An isolated [110] nanowire with a diameter of 0.76 nm, made of Al (space group Fm-3m, no. 225) (8 atoms in one repeat length) was studied in PBEsol on rescaled r2SCAN geometries (remark: not checked against measurements), where its energy ΔE above the bulk crystalline phase (T = 0 K) equals 0.616 eV per atom and its surface excess energy based on nominal area at 0 K equals 1.16 J m-2. Within DFT-r2SCAN, an unsupported (111) film with a thickness of 1.13 nm, made of AlPt (space group P2_13, no. 198) (16 atomic layers thick, inequivalent surfaces, Pt termination on top, cleaved 0.87 Å above the next Al plane) (remark: not checked against measurements) is found to have an energy ΔE above the bulk crystalline phase (T = 0 K) of 0.328 eV per atom and a surface excess energy based on nominal area at 0 K of 2.04 J m-2. Within RPBE on rescaled r2SCAN geometries, a free-standing 1.77 nm thick (110) film of Ir (space group Fm-3m) (13 atomic layers) (remark: not checked against measurements) is found to have an energy ΔE above the bulk crystalline phase (T = 0 K) of 0.268 eV per atom and a surface excess energy based on nominal area at 0 K of 2.61 J m-2. Within RPBE on rescaled r2SCAN geometries, an unsupported (100) film with a thickness of 1.28 nm, made of NiSi (space group Pnma, no. 62) (20 atomic planes, both surfaces ending in Si 0.87 Å above the adjacent Ni plane as cut) (remark: not checked against measurements) is found to have an energy ΔE above the bulk crystalline phase (T = 0 K) of 0.226 eV per atom and a surface excess energy based on nominal area at 0 K of 1.89 J m-2. A free-standing 0.18 nm thick (010) film of Ni2Si (space group Pnma) (1 atomic layer) was studied in RPBE on rescaled r2SCAN geometries (remark: not checked against measurements), where its energy ΔE above the bulk crystalline phase (T = 0 K) equals 1.235 eV per atom and its surface excess energy based on nominal area at 0 K equals 1.65 J m-2. An isolated [111] nanowire with a diameter of 1.27 nm, made of AlNi (space group Pm-3m, no. 221) (54-atom Al27Ni27 repeat unit) was studied in RPBE on rescaled r2SCAN geometries (remark: not checked against measurements), where its energy ΔE above the bulk crystalline phase (T = 0 K) equals 0.392 eV per atom and its surface excess energy based on nominal area at 0 K equals 1.65 J m-2. An unsupported (100) film with a thickness of 0.95 nm, made of Rh (space group Fm-3m, no. 225) (5-layer slab) was studied in DFT-r2SCAN (remark: not checked against measurements), where its energy ΔE above the bulk crystalline phase (T = 0 K) equals 0.474 eV per atom and its surface excess energy based on nominal area at 0 K equals 2.62 J m-2. A free-standing 0.64 nm thick (10-10) film of Co (space group P63/mmc) (6 atomic layers, both faces Co-terminated and cut 0.71 Å above the next layer) was studied in r2SCAN on rescaled PBEsol geometries (remark: not checked against measurements), where its energy ΔE above the bulk crystalline phase (T = 0 K) equals 0.485 eV per atom and its surface excess energy based on nominal area at 0 K equals 2.35 J m-2. An unsupported (010) film with a thickness of 0.18 nm, made of PtSi (space group Pnma, no. 62) (1 monolayer) was studied in RPBE on rescaled r2SCAN geometries (remark: not checked against measurements; as cut, the layer is separate chains rather than a bonded sheet; partly reconstructed from the ideal cut), where its energy ΔE above the bulk crystalline phase (T = 0 K) equals 1.399 eV per atom and its surface excess energy based on nominal area at 0 K equals 1.31 J m-2. Within PBEsol on rescaled r2SCAN geometries, a free-standing 1.21 nm diameter [2-1-10] nanowire of MoP (space group P-6m2) (26 atoms per repeat, as Mo13P13) (remark: not checked against measurements) is found to have an energy ΔE above the bulk crystalline phase (T = 0 K) of 0.770 eV per atom and a surface excess energy based on nominal area at 0 K of 2.63 J m-2. An unsupported (0001) film with a thickness of 0.21 nm, made of Ru (space group P6_3/mmc, no. 194) (1 monolayer) was studied in RPBE on rescaled r2SCAN geometries (remark: not checked against measurements), where its energy ΔE above the bulk crystalline phase (T = 0 K) equals 2.248 eV per atom and its surface excess energy based on nominal area at 0 K equals 2.78 J m-2. An unsupported (111) film with a thickness of 3.11 nm, made of NiSi2 (space group Fm-3m, no. 225) (30 atomic planes, both surfaces ending in Si 0.78 Å above the adjacent Ni plane as cut) was studied in DFT-r2SCAN (remark: not checked against measurements), where its energy ΔE above the bulk crystalline phase (T = 0 K) equals 0.060 eV per atom and its surface excess energy based on nominal area at 0 K equals 1.14 J m-2. An isolated [110] nanowire with a diameter of 1.32 nm, made of Ag (space group Fm-3m, no. 225) (23 atoms in one repeat length) was studied in DFT-r2SCAN (remark: not checked against measurements), where its energy ΔE above the bulk crystalline phase (T = 0 K) equals 0.336 eV per atom and its surface excess energy based on nominal area at 0 K equals 1.03 J m-2. Within RPBE on rescaled r2SCAN geometries, an isolated [100] nanowire with a diameter of 1.7 nm, made of W (space group Im-3m, no. 229) (45 atoms in one repeat length) (remark: not checked against measurements) is found to have an energy ΔE above the bulk crystalline phase (T = 0 K) of 0.819 eV per atom and a surface excess energy based on nominal area at 0 K of 3.43 J m-2. Within DFT-r2SCAN, an isolated [001] nanowire with a diameter of 1 nm, made of Si2Ti (space group Fddd, no. 70) (axes chosen so that a < b < c, 48-atom Ti16Si32 repeat unit) (remark: not checked against measurements; partly reconstructed from the ideal cut; magnetic here, unlike the bulk, perhaps spuriously) is found to have an energy ΔE above the bulk crystalline phase (T = 0 K) of 0.665 eV per atom and a surface excess energy based on nominal area at 0 K of 1.91 J m-2. Within PBEsol on rescaled r2SCAN geometries, an unsupported (101) film with a thickness of 0.59 nm, made of Si2W (space group I4/mmm, no. 139) (6 atomic planes, both surfaces ending in Si 0.99 Å above the adjacent W plane as cut) (remark: not checked against measurements) is found to have an energy ΔE above the bulk crystalline phase (T = 0 K) of 0.707 eV per atom and a surface excess energy based on nominal area at 0 K of 2.51 J m-2. A free-standing 1.37 nm thick (111) film of Mo (space group Im-3m) (15 atomic layers) was studied in DFT-r2SCAN (remark: not checked against measurements), where its energy ΔE above the bulk crystalline phase (T = 0 K) equals 0.467 eV per atom and its surface excess energy based on nominal area at 0 K equals 3.25 J m-2. Within PBEsol on rescaled r2SCAN geometries, an isolated [100] nanowire with a diameter of 0.85 nm, made of CoSi2 (space group Fm-3m, no. 225) (24-atom Co8Si16 repeat unit) (remark: not checked against measurements) is found to have an energy ΔE above the bulk crystalline phase (T = 0 K) of 0.850 eV per atom and a surface excess energy based on nominal area at 0 K of 2.31 J m-2. An unsupported (110) film with a thickness of 3.96 nm, made of Al2Cu (space group I4/mcm, no. 140) (37-atomic-layer slab with two Al-terminated surfaces, each cleaved 1.35 Å above the underlying Al layer) was studied in DFT-r2SCAN (remark: not checked against measurements), where its energy per atom relative to the bulk crystal at 0 K (excess atoms referenced to Al metal) equals 0.051 eV per atom and its excess energy per unit nominal surface area at 0 K with metallic aluminum as the reference for surplus atoms equals 1.12 J m-2. An isolated [100] nanowire with a diameter of 0.47 nm, made of RuSi (space group Pm-3m, no. 221) (4-atom Ru2Si2 repeat unit) was studied in PBEsol on rescaled r2SCAN geometries (remark: not checked against measurements), where its energy ΔE above the bulk crystalline phase (T = 0 K) equals 1.898 eV per atom and its surface excess energy based on nominal area at 0 K equals 2.86 J m-2. An isolated [100] nanowire with a diameter of 0.8 nm, made of AsTa (space group I4_1md, no. 109) (10-atom Ta5As5 repeat unit) was studied in PBEsol on rescaled r2SCAN geometries (remark: not checked against measurements), where its energy ΔE above the bulk crystalline phase (T = 0 K) equals 0.943 eV per atom and its surface excess energy based on nominal area at 0 K equals 1.76 J m-2. Within PBEsol on rescaled r2SCAN geometries, an isolated [110] nanowire with a diameter of 0.81 nm, made of CoSi (space group P2_13, no. 198) (30-atom Co15Si15 repeat unit) (remark: not checked against measurements) is found to have an energy ΔE above the bulk crystalline phase (T = 0 K) of 0.902 eV per atom and a surface excess energy based on nominal area at 0 K of 2.76 J m-2. An unsupported (111) film with a thickness of 0.9 nm, made of Pt (space group Fm-3m, no. 225) (4-layer slab) was studied in r2SCAN on rescaled PBEsol geometries (remark: not checked against measurements), where its energy ΔE above the bulk crystalline phase (T = 0 K) equals 0.349 eV per atom and its surface excess energy based on nominal area at 0 K equals 1.66 J m-2. Within DFT-r2SCAN, an isolated [100] nanowire with a diameter of 0.46 nm, made of RhSi (space group P2_13, no. 198) (6-atom Rh3Si3 repeat unit) (remark: not checked against measurements; partly reconstructed from the ideal cut) is found to have an energy ΔE above the bulk crystalline phase (T = 0 K) of 1.311 eV per atom and a surface excess energy based on nominal area at 0 K of 1.87 J m-2. A free-standing 0.85 nm diameter [2-1-10] nanowire of WC (space group P-6m2) (16 atoms per repeat, as W8C8) was studied in DFT-r2SCAN (remark: not checked against measurements; magnetic here, unlike the bulk, perhaps spuriously), where its energy ΔE above the bulk crystalline phase (T = 0 K) equals 1.281 eV per atom and its surface excess energy based on nominal area at 0 K equals 4.19 J m-2. A free-standing 0.57 nm diameter [10-10] nanowire of TaN (space group P-6m2) (12 atoms per repeat, as Ta6N6) was studied in DFT-r2SCAN (remark: not checked against measurements; magnetic here, unlike the bulk, perhaps spuriously; not relaxed again in its lowest spin state), where its energy ΔE above the bulk crystalline phase (T = 0 K) equals 1.633 eV per atom and its surface excess energy based on nominal area at 0 K equals 3.45 J m-2. A free-standing 0.61 nm diameter [001] nanowire of Al3Ti (space group I4/mmm) (D022 structure, 16 atoms per repeat, as Al12Ti4) was studied in DFT-r2SCAN (remark: not checked against measurements; partly reconstructed from the ideal cut; magnetic here, unlike the bulk, perhaps spuriously), where its energy ΔE above the bulk crystalline phase (T = 0 K) equals 1.217 eV per atom and its surface excess energy based on nominal area at 0 K equals 1.90 J m-2. An isolated [100] nanowire with a diameter of 1.07 nm, made of Au (space group Fm-3m, no. 225) (21 atoms in one repeat length) was studied in DFT-r2SCAN (remark: not checked against measurements), where its energy ΔE above the bulk crystalline phase (T = 0 K) equals 0.486 eV per atom and its surface excess energy based on nominal area at 0 K equals 1.18 J m-2. An unsupported (110) film with a thickness of 1.48 nm, made of AlIr (space group Pm-3m, no. 221) (7-layer slab) was studied in PBEsol on rescaled r2SCAN geometries (remark: not checked against measurements), where its energy ΔE above the bulk crystalline phase (T = 0 K) equals 0.231 eV per atom and its surface excess energy based on nominal area at 0 K equals 2.04 J m-2. Within DFT-r2SCAN, a free-standing 0.43 nm thick (111) film of RuAl (space group Pm-3m) (5 atomic layers, both faces Al-terminated) (remark: not checked against measurements; magnetic here, unlike the bulk, perhaps spuriously) is found to have an energy per atom relative to the bulk crystal at 0 K (excess atoms referenced to Al metal) of 0.790 eV per atom and an excess energy per unit nominal surface area at 0 K with metallic aluminum as the reference for surplus atoms of 2.05 J m-2. Within RPBE on rescaled r2SCAN geometries, an isolated [001] nanowire with a diameter of 0.77 nm, made of MoSi2 (space group I4/mmm, no. 139) (27-atom Mo9Si18 repeat unit) (remark: not checked against measurements) is found to have an energy ΔE above the bulk crystalline phase (T = 0 K) of 0.885 eV per atom and a surface excess energy based on nominal area at 0 K of 2.00 J m-2. Within DFT-r2SCAN, an unsupported (110) film with a thickness of 0.21 nm, made of AlRh (space group Pm-3m, no. 221) (1 monolayer) (remark: not checked against measurements; magnetic here, unlike the bulk, perhaps spuriously) is found to have an energy ΔE above the bulk crystalline phase (T = 0 K) of 1.713 eV per atom and a surface excess energy based on nominal area at 0 K of 2.19 J m-2.